We ran r2SCAN meta-GGA on Mo substituting for Al at the Σ3 (112)[1-10] symmetric tilt grain boundary in RhAl with the CsCl structure (one solute atom per 0.87 nm²) (remark: not checked against measurements) and found that its solute binding energy at the most stable site relative to a substitutional site in bulk RhAl, negative if bound is -0.64 eV.